DFT results

Q: What does r²SCAN with semicore states give for an O atom (bonded to 1 In, 1 Ga and 1 Zn at 1.92 to 2.10 Å) in amorphous-phase InGaZnO4 (defect-free, quenched sample 8) (remark: such values missed their lab check; a learned potential made the glass)?
A: The oxygen-17 quadrupolar coupling C_Q is 3.99 MHz.